DFT results

Pca2_1 HfO2 (100) slab in vacuum (6 cation layers), polar axis c, 1×2 cell, bare, doped with 2 Dy for Hf and 1 O vacancy per 51 Å² cell, dopants in the outermost cation layer; r2SCAN+rVV10 (remark: not checked against measurements; the doped film is only metastable); solution energy per Dy from bixbyite-type (C-type) Dy2O3, precipitating monoclinic HfO2 0.078 eV per Dy; Δ(E_vac,near − E_vac,far) on doping (faces near to and far from the dopants) -1.06 eV